First-principles data

With rev-vdW-DF2, we obtain for tetragonal AgCuAl2Se4 (I-4, tetragonal) a volume of 23.6 Å³/atom.